Computed values

GaF3 bulk (space group R-3c), etch reaction GaF3(s) + 3 iPrOH(g) → Ga(OiPr)3(g) + 3 HF(g) | RPBE//r²SCAN+rVV10 (remark: only r2SCAN+rVV10 has a lab check's verdict) | net reaction energy per atom removed 2.14 eV
bare monoclinic ZrO2(-111), reaction Zr* + 4 Htfac(g) → Zr vacancy holding 4 H + Zr(tfac)4(g) (tfac = trifluoroacetylacetonate) at a top Zr atom (originally bonded to 6 O), 1.33 nm² cell | RPBE//r²SCAN+rVV10 (remark: r2SCAN+rVV10 missed its lab check on which materials etch) | net reaction energy per atom removed -1.03 eV
LaCl3 (10-10) surface, reaction La* + 3 Cl* + PEt3(g) → La vacancy + LaCl3(PEt3)(g) at a top La atom (originally bonded to 8 Cl), surface area of 1.96 nm² per cell | rev-vdW-DF2//r²SCAN+rVV10 (remark: not checked against measurements) | net reaction energy per atom removed 3.23 eV
α-AlF3(01-12) at its sixfold site, reaction Al* + 3 F* + H2(g) → Al vacancy + AlHF2(g) + HF(g) at a top Al atom (originally bonded to 6 F), 1.92 nm² cell | rev-vdW-DF2//r²SCAN+rVV10 (remark: r2SCAN+rVV10 missed its lab check on which materials etch) | net reaction energy per atom removed 6.33 eV